Computed values

Crystal; Case; Method; Remark; Isotropic part of the ¹H hyperfine tensor [MHz]; Principal ¹H hyperfine coupling constant of least magnitude [MHz]; Second-strongest principal hyperfine coupling to the hydrogen-1 nucleus [MHz]; Principal hyperfine parameter A_ii of ¹H (largest in magnitude) [MHz]
Ga-Zn-O in the amorphous phase (Ga:Zn at. ratio 2:1); "H atom (neighbours Ga at 1.63 Å (which has 3 O), Zn at 1.87 Å (3 O); nearest O at 2.77 and 2.81 Å) at an O vacancy holding one H (charge 0; as H on metal; the missing O was bonded to 2 Ga and 1 Zn; nearest metals Zn at 1.7 Å, Ga at 1.8 Å, Ga at 2.2 Å, Zn at 3.8 Å and Zn at 3.8 Å)"; HSE06 on r2SCAN geometries; "not checked against measurements; a learned potential made the glass; the structure isn't a minimum in HSE06; it may ionize in a larger cell; this form is never the stable one in HSE06"; 27.8; 24.1; 25.1; 34.3